DFT results

Calculations on LaCuP (space group P63/mmc) (on the lattice of LaRhP) with HSE06 yield a computed band gap of 0.00 eV.